Calculated properties

HSE06 predicts that a Pd4RhY5(110) slab (space group P4/mmm, #123) (7.3 Å film) has a theoretical band gap of 0.00 eV.